Computed values

MoNiCu5 (space group Cm, No. 8), at the lattice parameters of CoNiCu5; PBEsol; mean distance to the nearest neighbour 2.432 Å; mean distance from the Mo site to its 12 nearest neighbours 2.550 Å
L12 PtCo3, at the lattice parameters of PtCu3; PBEsol; mean distance to the nearest neighbour 2.594 Å; mean distance from the Co site to its 12 nearest neighbours 2.594 Å
ordered In0.5Al0.5P (space group P-4m2, No. 115), uniaxial [001] strain of +3%, laterally clamped; PBEsol; mean distance to the nearest neighbour 2.445 Å; shortest distance from P to its first shell of neighbours 2.408 Å; longest distance from P to its first shell of neighbours 2.553 Å
Sn3CuNi2 (space group R-3c), on the lattice of Sn3CuAg2; r²SCAN; mean distance to the nearest neighbour 2.709 Å; mean distance from the Ni site to its 8 nearest neighbours 2.783 Å
TiCr5Al2 (space group P-4m2, No. 115); r²SCAN (remark: doubtful); mean distance to the nearest neighbour 2.372 Å
In2Al5P5Sb2 (space group R3m, No. 160), at the lattice parameters of In2Al5P5As2; r²SCAN; mean distance to the nearest neighbour 2.405 Å; mean distance from the Sb site to its 4 nearest neighbours 2.541 Å
Ag2AlO4 (space group I4_1/a, No. 88), at the lattice parameters of Ag2InO4; r²SCAN; mean distance to the nearest neighbour 1.977 Å; mean distance from the Al site to its 8 nearest neighbours 2.291 Å
In5Ga2SbN8 (space group P3m1, No. 156), at the lattice parameters of In5Ga2AlN8; r²SCAN; mean distance to the nearest neighbour 2.042 Å; mean distance from the Sb site to its 4 nearest neighbours 2.222 Å
ZnPbTi4N2 (space group P-6m2, No. 187), (0001) plane strained biaxially by +1.6%, remaining dimensions unchanged; r²SCAN; mean distance to the nearest neighbour 2.314 Å; shortest distance from Ti to its first shell of neighbours 2.103 Å; longest distance from Ti to its first shell of neighbours 2.110 Å
Sr3Al3Si2SbO14 (space group P321), +1.5% biaxial strain in the (0001) plane, other dimensions held; HSE06; mean distance to the nearest neighbour 1.819 Å; shortest distance from Sb to its first shell of neighbours 1.983 Å; longest distance from Sb to its first shell of neighbours 1.983 Å
ZnCN2 (space group R-3m, No. 166), uniaxial [1-100] strain of +2%, laterally clamped; r2SCAN+rVV10; mean distance to the nearest neighbour 1.465 Å; shortest distance from N to its first shell of neighbours 1.230 Å; longest distance from N to its first shell of neighbours 1.230 Å
C4H24Cl2N8NiO8Se4 (space group P-1, No. 2), at the lattice parameters of C4H24Cl2N8NiO8S4; rVV10; mean distance to the nearest neighbour 1.267 Å; mean distance from the Se site to its 2 nearest neighbours 1.657 Å
Sc4TeS2 (space group Cmcm, No. 63), (010) plane strained biaxially by +1.5%, remaining dimensions unchanged; r²SCAN; mean distance to the nearest neighbour 2.592 Å; shortest distance from Sc to its first shell of neighbours 2.511 Å; longest distance from Sc to its first shell of neighbours 2.625 Å
FePt6Ni (space group P4/mmm, No. 123), (001) plane strained biaxially by +2%, remaining dimensions unchanged; PBEsol; mean distance to the nearest neighbour 2.736 Å; shortest distance from Fe to its first shell of neighbours 2.734 Å; longest distance from Fe to its first shell of neighbours 2.770 Å
Zr2PtPd (space group P2_1/m, No. 11), at the lattice parameters of Zr2PtNi; r²SCAN; mean distance to the nearest neighbour 2.723 Å; mean distance from the Pd site to its 9 nearest neighbours 2.786 Å
PbN3Br (space group P2_1/m, No. 11), at the lattice parameters of PbN3Cl; r²SCAN; mean distance to the nearest neighbour 1.851 Å; mean distance from the Br site to its 16 nearest neighbours 3.343 Å